{"formula": "the aqueous cleavage of the Si-N bond of Si(NH2)(OH)2-NH2 (a cluster model of silicon nitride) by HO2⁻ (keeping its O-O bond)", "case": "3 further explicit waters, etchant at 1 mol/L, a second alternative to the lowest path found, associative path", "xc": "PBE0-D3(BJ)/SMD//B3LYP-D4", "remark": "this method missed its lab check; ωB97M-V's Si-N barriers are far below those from measured etch rates", "Gibbs energy barrier at 25 °C (largest rise from the reactants or any minimum reached first) [kJ/mol]": 43.6}
{"formula": "monoclinic HfO₂", "case": "C–W defect pair (C_O–W_Hf), in its lowest form at each charge", "xc": "r²SCAN", "remark": "its two charges lie on unlike sites or axes; not checked against measurements", "transition level above valence band (0/-1) [eV]": 3.53, "pressure coefficient of the transition level's height above the valence band (0/-1) [meV/GPa]": 28, "pressure coefficient of the transition level's depth below the conduction band (0/-1) [meV/GPa]": -22}